Computed values

Q: What does transition-state theory on ωB97M-V//r2SCAN+rVV10 give for the ligand transfer F* + SiFCl3 → Cl* + SiF2Cl2, which hands Cl to a top Zr atom (originally bonded to 6 F) on β-ZrF$_{4}$(100) slab (1.54 nm² surface cell) (remark: r2SCAN+rVV10 missed its lab check on barriers)?
A: The log10 of the pseudo-first-order rate constant in s⁻¹ per free site, from the gas at 1 Torr and 150 °C is -3.5, the log10 of the pseudo-first-order rate constant in s⁻¹ per free site, from the gas at 1 Torr and 250 °C is -2.9, the log10 of the pseudo-first-order rate constant in s⁻¹ per free site, from the gas at 1 Torr and 350 °C is -2.4, the log10 of the unimolecular rate constant in s⁻¹ at 150 °C, adsorbed state to transition state is 0.5, the log10 of the unimolecular rate constant in s⁻¹ at 250 °C, adsorbed state to transition state is 2.7 and the log10 of the unimolecular rate constant in s⁻¹ at 350 °C, adsorbed state to transition state is 4.1.

Q: What does RPBE//rev-vdW-DF2 give for cyclo[CH$_{2}$CH$_{2}$CH$_{2}$CH$_{2}$CH$_{2}$]* + * → cyclo[CH$_{2}$CH$_{2}$CH$_{2}$CH$_{2}$CH]* + H* over Ir(100) (remark: not checked against measurements)?
A: The energy change of the surface reaction, each species adsorbed on its own is -0.13 eV.